DFT results

When a neutral Bi-on-Rh antisite in Ti4RhBi2 in C2/c (28-atom cell, from the pure elements) is calculated with PET-OMAD-S (machine-learned potential), the defect formation energy is 2.08 eV.
When a neutral Ge vacancy in YRu2GeP in I4mm (25-atom supercell, referenced to the pure elements) is calculated with HSE (remark: doubtful: it includes the strain energy of another functional's geometry), the defect formation energy is 4.31 eV.
When a neutral S vacancy in Cs2Ni3S4 in Fmmm (36-atom supercell, referenced to the pure elements) is calculated with r2SCAN+rVV10, the defect formation energy is 2.86 eV.
We ran PET-OMat-S (machine-learned potential) on a neutral interstitial H atom in Cs2RuCl2Br4 in I4/mmm (36-atom supercell, referenced to the pure elements) and found that its defect formation energy is 0.29 eV.